rhombohedral BaSrTi₂O₆ (space group R3m); PBEsol+U (remark: doubtful: the cell and its end members may not have kept one structure); energy of mixing from BaTiO3 and SrTiO3 in the R3m structure: 6.394 meV/atom